{"formula": "VLi8O6", "sg": "No. 148", "case": "+1% biaxial strain in the (0001) plane", "xc": "SevenNet-0 (machine-learned potential)", "E(ε) − E(0) [meV per atom]": 0.954, "mean in-plane normal stress in the tension-positive convention [GPa]": 1.777}
{"formula": "Ta2HfC3", "sg": "No. 10", "xc": "PET-OMAD-S (machine-learned potential)", "volume per atom [Å3/atom]": 11.3}